Task: estimate the PBEsol+DMFT result for TiIrCoAl in F-43m (at 16 GPa).
Answer: largest paramagnetic-state d-shell local moment at long times 0.613 Bohr magnetons, largest instantaneous d-electron local moment 1.547 Bohr magnetons and ratio of the quasiparticle effective mass to the band mass 1.968

Task: estimate the vdW-DF-C09 result for SrPtZn in P-6m2.
Answer: E_form -0.66 eV per atom

Task: estimate the PBE0 result for Tl2TeSeO6F2 in Pm (remark: doubtful: it includes the strain energy of another functional's geometry).
Answer: ΔE_mix vs. P21/m TlSeO3F and P21/m TlTeO3F -1.376 meV per atom

Q: What does AM05 give for Sr2CaNi3Si6 in C2/m?
A: The near-Fermi-level density of states (DOS, window half-width ≈ 0.4 eV) is 0.366 states/eV per atom.

Task: estimate the DFT-PBEsol result for GaAlSb2 in P2_1/m.
Answer: E_form -0.01 eV per atom

Task: estimate the HSEsol result for GaB2NAs2 in P3m1.
Answer: calculated smallest direct gap 0.770 eV

Q: What does DFT-HSE06 give for LaRh2Si2N in I4/mmm?
A: The V/N is 15.7 Å³/atom.

Q: What does DFT-r2SCAN give for Ba4SnSiSe8 in Pm?
A: The E_form is -1.65 eV per atom.

Q: What does MS-PBEl give for Y2PtAl in Amm2?
A: The near-Fermi-level density of states (DOS, window half-width ≈ 0.4 eV) is 0.879 states/eV per atom.

Q: What does DFT-HSE06 give for NaLiCdTiO4 in I-4 (+3% biaxial strain in the (001) plane)?
A: The calculated smallest direct gap is 5.321 eV.

Task: estimate the SevenNet-0 (machine-learned potential) result for Ca2Ag3La in P4/mmm.
Answer: V/N 26.6 Å³/atom

Task: estimate the DFT-PBEsol result for Fe3GaN in Pm-3m (remark: doubtful: two programs disagree under PBEsol; without LO-TO splitting).
Answer: maximum zone-center phonon frequency (no LO-TO splitting) 600 cm^-1